{"formula": "wurtzite Zn₀.₆₇Mg₀.₃₃O with scandium substituted on 12.5% of cation sites and a compensating cation-vacancy concentration of 6.25% of cation sites", "case": "stress-free, one quasi-random Zn23Mg16Sc6O48 cell, single domain", "xc": "r2SCAN+rVV10", "remark": "not checked against measurements", "piezoelectric stress coefficient e31 [C/m2]": -0.45, "piezoelectric stress coefficient e15 [C/m2]": -0.31, "effective piezoelectric stress coefficient e31,f of a clamped film [C/m2]": -4.34}
{"formula": "Pca2₁ Hf₀.₂₅Zr₀.₇₅O₂ with 12.5% Al on cation sites, compensated by vacancies on 3.12% of O sites", "case": "stress-free, one quasi-random Zr21Hf7Al4O62 cell, single domain, axis 1 the long one and 3 along the polarization as counted from fluorite", "xc": "LDA", "remark": "not checked against measurements; a more distorted form of the stress-free polar phase is lower", "piezoelectric stress coefficient e31 [C/m2]": -0.50, "piezoelectric stress coefficient e32 [C/m2]": -1.35, "piezoelectric stress coefficient e15 [C/m2]": 0.11, "piezoelectric stress coefficient e24 [C/m2]": 0.73}